First-principles data

r2SCAN meta-GGA predicts that Ti₆AgIn₅ in Cmmm has an electrons per atom (filled shells, Ti 3d) of 2.9, a band centre from the Fermi level (filled shells, Ti 3d) of -1.69 eV, an electrons per atom (filled shells, Ag 4d) of 9.7, a band centre from the Fermi level (filled shells, Ag 4d) of -5.34 eV, an electrons per atom (filled shells, In 5s) of 1.1 and a band centre from the Fermi level (filled shells, In 5s) of -6.43 eV. r²SCAN with spin–orbit coupling predicts that HfZrFeIr in F-43m has an orbital moments (spins along a, Hf) of -0.024 μB, an orbital moments (spins along a, Zr) of -0.024 μB, an orbital moments (spins along a, Fe) of 0.015 μB and an orbital moments (spins along a, Ir) of 0.031 μB.